| compound | system | functional | remark | transition level above valence band (+1/0) [eV] | transition level below conduction band (+1/0) [eV] |
|---|---|---|---|---|---|
| baddeleyite-type hafnium(IV) oxide | substitutional carbon on the hafnium site (C<sub>Hf</sub>) | r2SCAN with HSE06 band edges + a polaron self-interaction correction | the host's gap may be too narrow; the carriers probably lie mostly on the host's atoms | 1.01 | 4.68 |